According to r2SCAN, AlGaP2 (space group P3m1) (+0.5% uniaxial strain along [0001]) has a lattice parameter along the a axis of 3.851 Å, a lattice parameter c of 6.381 Å, a crystallographic density D_x of 3.214 g/cm³, an average distance from each atom to its closest neighbor of 2.366 Å, a shortest bond length from P to its first coordination sphere of 2.364 Å and a distance from phosphorus to the furthest atom in its first coordination sphere of 2.388 Å. According to r2SCAN, TiSi (space group Cmmm) has a bulk elastic modulus of 138 GPa.